Simulation summary

| Compound | Space group | observed | Theory | Result |
|---|---|---|---|---|
| cuprite Cu2O | - | bulk modulus 111.96 GPa (298 K, adiabatic) | PBE+U | bulk modulus B 97 GPa |
| Ba2Hf2P3I3 | P-6m2 | - | DFT-LDA | DOS within ~0.2 eV of E_F 0.244 states/eV per atom |